Computed values

| crystal | symmetry | case | theory | average surface stress (fxx + fyy)/2 (positive in tension) [N/m] |
|---|---|---|---|---|
| Hg2ZnS3 | Cmc21 | (100) surface plane, top layer HgS, then ZnS | DFT (r2SCAN) | 0.2 |
| SrCa6Ag2 | C2/m | (010) surface plane, top layer SrCa6Ag2, then SrCa6Ag2 | DFT (r2SCAN) | 0.6 |
| Sn(SCN)F | Pnma | (001) surface plane, top layer S, then SnC | r2SCAN+rVV10 | 0.2 |
| Zr4NbTe4 | I4/m | (110) surface, ending in Te over Zr | DFT (r2SCAN) | -0.8 |